DFT results

| compound | space group | system | functional | remark | defect formation energy [eV] |
|---|---|---|---|---|---|
| NbWO₄ | I4₁md, #109 | neutral tungsten vacancy (V_W), relative to the pure elements, supercell of 36 atoms | HSE06 hybrid DFT | doubtful: it includes the strain energy of another functional's geometry | 0.64 |